Computed values

Formula & Symmetry & Case & Functional & Remark & Result \\
\hline
rhombohedral Ge$_3$Si$_{11}$ & No. 160 & - & SOGGA11-X & - & calculated bandgap energy 2.78 eV \\
orthorhombic Cs$_2$Li$_4$Br$_3$Cl$_3$ & No. 23 & - & MS0 & - & V/N 27.5 Å³/atom \\
orthorhombic Cs$_2$HgClBr$_3$ & No. 71 & (100) plane strained biaxially by +0.5% & DD-r2SCANH & - & calculated bandgap energy 3.39 eV \\
trigonal Pd$_3$MgCu$_2$ & No. 164 & keeping the Pd$_3$AgCu$_2$ lattice & r2SCAN meta-GGA & - & bulk resistivity at room temperature 3.8 uOhm cm \\
monoclinic ordered AcAl$_{0.5}$In$_{0.5}$Te$_2$ & No. 6 & - & HSE06 hybrid DFT & doubtful: it includes the strain energy of another functional's geometry & excess enthalpy over a mechanical mixture of P21/m AcAlTe$_2$ and P21/m AcInTe$_2$ 8.643 meV/atom \\
orthorhombic ordered GaP$_{0.8}$Sb$_{0.2}$ & No. 44 & (100) plane strained biaxially by +1% & GFN1-xTB (tight binding) & - & strain energy E$_s$ 2.011 meV/atom; average in-plane stress (tensile positive) 1.328 GPa \\
tetragonal TiVSi & No. 129 & ε_[100] = +1%, uniaxial & DFT (PBEsol) & - & lowest zone-centre optic mode frequency (negative when imaginary) 163.9 cm^-1 \\
orthorhombic NbW & No. 65 & - & r2SCAN meta-GGA & - & shear sound speed (polycrystalline) 2.288 km/s; elastic-constant Debye temperature T$_D$ 299.9 K \\
tetragonal CsMg$_4$PAs$_2$ & No. 123 & (100) plane strained biaxially by +2% & DFT (PBEsol) & doubtful & static dielectric constant ε$_0$ 15.3 \\
tetragonal PdAu$_2$Zn & No. 119 & - & r2SCAN+rVV10 & - & V/N 15.7 Å³/atom \\
monoclinic Ba$_2$Ti$_3$O$_8$ & No. 12 & - & MVS & doubtful & average electron effective mass 2.50 m₀ \\
vacancy-ordered double perovskite Cs$_2$TeI$_6$ & - & - & DFT (PBEsol) & - & isotropic Poisson ratio (VRH) 0.282; aggregate compressional wave velocity V$_P$ 2.006 km/s; shear sound speed (polycrystalline) 1.106 km/s; elastic-constant Debye temperature T$_D$ 104.4 K \\
orthorhombic SrCu$_2$GaSn & No. 44 & - & DFT (PBEsol) & - & E$_f$ -0.27 eV atom⁻¹ \\
orthorhombic BaYCuSe$_3$ & No. 63 & biaxially strained by -3% in the (001) plane, cell otherwise fixed & DFT (PBEsol) & doubtful & one-third of the trace of the high-frequency dielectric tensor 8.335; isotropically averaged refractive index n(λ → ∞) 2.887 \\
monoclinic TiTa$_4$Mo & No. 12 & ε_[100] = +1.5%, uniaxial & EAM (force field) & - & strain energy E$_s$ 1.868 meV/atom; longitudinal stress in uniaxial tension (+) or compression (−) 2.292 GPa \\
Fr4Na4Te3Se & I4mm & +1% uniaxial strain along [110] & PET-MAD-S 1.6 (machine-learned potential) & - & lowest zone-centre optic mode frequency (negative when imaginary) 20.51 cm^-1 \\